DFT results

Calculations on the transition state of the gas-phase reaction Hf(MeCp)2(CH3)2 + cyclo[NHSiH2NHSiH2] → Hf(cyclo[NSiH2NHSiH2])(MeCp)2(CH3) + CH4 (singlet path; second reactant: a molecular model of a silazane ring of two Si; surface modeled: silicon nitride) with ωB97X-D3(BJ) yield a r_H–C (forming bond) of 1.46 Å and a forming-bond H-C Mayer BO of 0.42. With DFT (r2SCAN), we obtain for a F interstitial in Cu in Fm-3m, #225 (another low site, F next to 4 Cu, 1.55 Å from the nearest ideal Cu site) (remark: rough, from a coarse k-mesh) a defect relaxation volume of 16.2 Å3. With CCSD(T)//ωB97X-D3(BJ), we obtain for the reaction AlCl2(OSiH3)(g) → AlCl2(g) + SiH3O(g) (remark: not checked against measurements) a 0 K bond dissociation energy of 5.81 eV. With ωB97X-D3(BJ), we obtain for the gas-phase reaction Ru(tmm)(CO)2 + Si(OH)3(Si(OH)3) → Ru(Si(OH)3)2(tmm)(CO)2 (second reactant: a molecular model of an oxygen vacancy, which is an Si-Si bond; surface modeled: silica; tmm: trimethylenemethane) a net charge on the Ru atom in reactant 1 by Hirshfeld partitioning of 0.34 e, a length of the Si-Si bond of the second reactant that undergoes reaction of 2.32 Å, a MBO(Si–Si) for the reacting bond in the second reactant of 0.88 and a net atomic charge of the reacting Si in reactant 2 by Hirshfeld partitioning of 0.42 e. With ωB97M-V/SMD//B3LYP-D4 with no outer waters, we obtain for the aqueous half-reaction [MoO2Cl(OH)(H2O)2] + H⁺ + e⁻ ⇌ [MoOCl(OH)2(H2O)2] (remark: this method missed its lab check; the method's mean absolute error on like measurements is 0.49 V) a standard electrode potential vs SHE of 0.42 V. With DFT (r2SCAN), we obtain for Sn on Hf's site in monoclinic HfO2 in P21/c (net spin 1 μB at charge -1 and 0 μB at charge -2) (remark: one charge is never the lowest (negative U); such energies were too low in their lab check) a Franck-Condon photoionization energy for electron release from charge -2 of 2.06 eV. Calculations on the [-12-10] step on the (10-10) surface of Ru in P6_3/mmc, #194 (unreconstructed, terrace ending in a close pair of planes, one layer high, from the vicinal (30-31) surface with terraces 12.7 Å wide, second lowest-energy edge termination in PBEsol, whose least coordinated atom is Ru with 6 neighbours) with LDA on rescaled PBEsol geometries (remark: the same calculation in r2SCAN+rVV10 missed its lab check) yield a step energy per repeat unit along the edge of 814 meV and a step formation energy β per unit length of 304.3 meV/Å. Calculations on the band of the symmetric Sn-H stretch of SnH3 bonded to Si (one mode per cell) at the reacting site after the step SnH4(g) → SnH3* + H* (at an adatom and the nearest rest atom (bare Si and bare Si)) on clean Si(111)-2×2 with adatoms (1.5 nm² cell) with rev-vdW-DF2 (remark: the product may have lower forms) yield an average length of the bonds undergoing the stretching vibration of 1.727 Å. With r2SCAN+rVV10//rev-vdW-DF2, we obtain for O3(ads) on Rh(211) (remark: the same calculation in rev-vdW-DF2 missed its lab check; some starts fell apart, so it may be short-lived; the slab's lower magnetic state isn't used) a ΔE_ads (negative for stable adsorption) of -3.37 eV and a formation energy w.r.t. H2O(g) + H2(g) of 5.89 eV. With r2SCAN+rVV10, we obtain for the etch step (*O)3Si(CH3) + HCl(g) → (*O)3SiCl + CH4(g) (HCl replacing CH3) on amorphous SiO2 with 4.1 × 10¹⁴ Si-CH3 groups/cm² (at the Si that starts bonded to O at 1.62, O at 1.64, O at 1.67 and C at 1.85 Å, whose 1.85 Å bond breaks, 1.45 nm² cell) (remark: may include the release of crowding strain; one patch of a glass that a learned potential made; one site of one small amorphous model) an E_HOMO − E_vac of the slab (after the step, any gaseous product desorbed) of -7.52 eV, a lowest unoccupied eigenvalue of the reacted slab, referenced to the vacuum level, with no gas-phase products present of -1.35 eV and an outward surface dipole change per cell from before to after the step, with any gas-phase product removed of -0.20 e Å. Calculations on B3-type AlN with Sc at 8.33% cation-site occupancy (stress-free, one quasi-random Al44Sc4N48 cell) with r2SCAN+rVV10 yield an a lattice parameter of 4.407 Å. Calculations on SiN adsorbed on Si-terminated tetragonal WSi2(112) with RPBE//rev-vdW-DF2 (remark: the same calculation in rev-vdW-DF2 missed its lab check; the surface itself rearranges) yield an E_form (ref. NH3(g), SiH4(g), H2(g)) of 0.37 eV. Calculations on an isolated pair of neutral Ni and Hg atoms (lowest electronic state found, classical scattering by the repulsive part of the potential, by centre-of-mass energy) with scalar-relativistic CCSD(T) (remark: not checked against measurements; less sure, as one determinant describes the pair poorly) yield an elastic momentum-transfer cross section Q_m at 100 eV of 4.63 Å² and an elastic momentum-transfer cross section Q_m at 300 eV of 2.94 Å². Calculations on the Σ13 [001](510) symmetrical tilt grain boundary in fcc iridium with DFT (r2SCAN) (remark: this method missed its lab check) yield a GBE of 1.893 J m⁻² and an excess volume per unit area of 0.39 Å. Calculations on wurtzite Al0.75Sc0.25N with Mg on 2.08% of the cation sites and Zr on 2.08% of the cation sites (stress-free, one quasi-random Al34Sc12ZrMgN48 cell) with DFT (PBEsol) (remark: not checked against measurements) yield an a lattice parameter of 3.242 Å and a lattice constant c of 5.000 Å. With DFT (r2SCAN), we obtain for GaAs:Te (F-43m, [Te] = 1.4×10²¹ cm⁻³, 6.25% of the As sublattice) (periodic array of neutral dopants, at the undoped r2SCAN lattice, no spin-orbit coupling) (remark: the same calculation in HSE06 missed its lab check) a ΔE_BM (pristine host, rigid-band model, equal electron density) of 0.962 eV, an optical mass for the same number of electrons added to the frozen bands of the undoped host of 0.234 mₑ and a rigid-band unscreened plasma energy of the pristine host at equal electron density of 2.84 eV.